Calculated properties

Compound, Case, Theory, Remark, Result
atomic O coadsorbed with 6.0 preadsorbed P atoms per nm² on Rh(111), simulation cell of 1.01 nm² in the surface plane, optB88-vdW//rev-vdW-DF2, the same calculation in rev-vdW-DF2 missed its lab check on clean surfaces, formation energy ΔE_f with respect to gaseous H2O and H2 -0.07 eV; ΔE_ads relative to the clean surface (positive = weaker adsorption) -0.23 eV
an O vacancy near the interface of amorphous Al2O3 on ZnO(11-20), "4.2 Å into the amorphous Al2O3 from interface 1, at a site bonded to 3 Al, Fermi level at the VBM of ZnO, against O2 molecules", r²SCAN, one site in one model; not checked against measurements, "formation energy, charge state 0 6.80 eV"
CHOH adsorbed on Ru(10-15) precovered with 2.2 tmm per nm², "1.35 nm² cell, tmm: trimethylenemethane", optB88-vdW//rev-vdW-DF2, the same calculation in rev-vdW-DF2 missed its lab check on clean surfaces; the layer rearranges into a lower form than its reference; the layer has a lower arrangement that the search missed; the search may have missed a lower arrangement of the layer, "formation energy relative to CH4(g), H2O(g) and H2(g) 0.87 eV; ΔE_ads relative to the clean surface (positive = weaker adsorption) 0.01 eV"
CF2C(O)CHC(CF3)O adsorbed on Al/Cu-terminated θ-CuAl2(101), -, r²SCAN+rVV10//rev-vdW-DF2, the same calculation in rev-vdW-DF2 missed its lab check, "E_f (vs. H2O(g), CH4(g), HF(g), H2(g)) 8.59 eV"
atomic C coadsorbed with 8.9 preadsorbed Cl atoms per nm² on Mo(110), simulation cell of 1.12 nm² in the surface plane, RPBE//rev-vdW-DF2, "the same calculation in rev-vdW-DF2 missed its lab check on clean surfaces; the surface itself rearranges; the layer rearranges into a higher form than its reference, and a lower one may exist", formation energy ΔE_f with respect to gaseous CH4 and H2 1.64 eV; ΔE_ads relative to the clean surface (positive = weaker adsorption) 0.37 eV
cyclo[C(CH2CH3)(O)CHCCCH]* on Ir(100), -, optB88-vdW//rev-vdW-DF2, the same calculation in rev-vdW-DF2 missed its lab check, "formation energy relative to CH4(g), H2O(g) and H2(g) 6.49 eV"
single H₂O (molecular or dissociated into 2 OH) in a-GaZnO (Ga:Zn = 1:1), "mean of near-void sites, E_F at the CBM, against H₂O vapour", r²SCAN, "a learned potential made the glass; not checked against measurements, and a related check on crystals missed; without dispersion", "E_f for the hydroxyl-pair configuration, charge 0 -1.00 eV; formation enthalpy, charge 0, molecule intact -0.66 eV"
near-interfacial V_Ge center in a GeO2-on-Ge(001) stack, "0.9 Å into the Ge from interface 1, at a site bonded to 2 Ge + 2 O, Fermi level at the VBM of Ge, against Ge", HISS, one site in one model; includes a wider rearrangement of the stack; not converged with the cell's size; not checked against measurements, "formation energy, charge state -2 3.66 eV; formation energy, charge state -3 4.85 eV"
interstitial O atom near the interface of a HfO2 layer on Si(001), "0.6 Å into the Si from interface 2, the lower (001) face of Si against HfO2, bonded to 2 Si at charge 0, bonded to 1 Hf + 1 Si at charge -2, Fermi level at the VBM of Si, against O2 molecules", HISS, one site in one model; includes a wider rearrangement of the stack; its rebonding leaves an atom further out short of a bond; the defect moves or rebonds away from this site; its depth differs with its charge; not checked against measurements, "formation energy, charge state -1 -2.21 eV"
F on O's site in amorphous In-Ga oxide (In:Ga = 1:5), "at an O site originally bonded to Ga at 1.85 Å, Ga at 1.85 Å, Ga at 1.89 Å, Fermi level at the conduction band minimum, against ½F2 and ½O2", HISS, a learned potential made the glass; not checked against measurements; one site in one model; includes a lasting rearrangement of the glass, formation energy of the defect in the +1 charge state 0.39 eV
interstitial O atom near the interface of a SiO2 layer on Si(001), "0.1 Å into the amorphous SiO2 from interface 1, bonded to 2 Si at charge 0, Fermi level at the VBM of Si, against O2 molecules", HISS, one site in one model; not checked against measurements, "formation energy, charge state 0 -4.64 eV"
SiH2Cl adsorbate on a tetragonal WSi2(112) slab with Si termination and a pre-existing Cl adlayer of 8.0 atoms nm⁻², simulation cell of 1.24 nm² in the surface plane, RPBE//rev-vdW-DF2, "the same calculation in rev-vdW-DF2 missed its lab check on clean surfaces; the surface itself rearranges; the layer rearranges into a higher form than its reference, and a lower one may exist; the layer has a lower arrangement that the search missed; may include a further rebuilding of the surface", "formation energy relative to SiH4(g), HCl(g) and H2(g) 0.09 eV; ΔE_ads relative to the clean surface (positive = weaker adsorption) 1.29 eV"
Hf(HF)(NH)F3 adsorbed on the Hf/N-terminated HfN(100) surface, -, rev-vdW-DF2, this method missed its lab check, "formation energy relative to Hf(s), HF(g), NH3(g) and H2(g) -9.59 eV"
interstitial O near the interface of SiO2 on the polar faces of 4H-SiC (model 3), "0.7 Å into the amorphous SiO2 from interface 1, the Si face, (0001), of 4H-SiC against SiO2, bonded to 1 C + 1 Si at charge +2, bonded to 2 Si at charge -2, Fermi level at the VBM of 4H-SiC, against O2 molecules", HSE, one site in one model; a charge may be bound only by the small cell; not checked against measurements, "formation energy, charge state -1 0.01 eV"
"missing oxygen atom in amorphous In-Si-Zn oxide with In, Si and Zn in the atomic ratio 3:1:2", "average over 4 sites with 2 In + 1 Si around the O site, E_F at the CBM, relative to ½O2", HSE, "a learned potential made the glass; not checked against measurements; some of its traps are shallow in r2SCAN, and may ionise in a larger cell", formation energy of the defect in the 0 charge state 3.95 eV
"H(ads) on TaSi2(10-12) (Si termination, I precoverage 6.5 nm⁻²)", simulation cell of 1.53 nm² in the surface plane, RPBE//rev-vdW-DF2, the same calculation in rev-vdW-DF2 missed its lab check on clean surfaces; the surface itself rearranges; the search may have missed a lower arrangement of the layer, reaction energy of formation from gaseous H2 0.10 eV; ΔE_ads relative to the clean surface (positive = weaker adsorption) 0.32 eV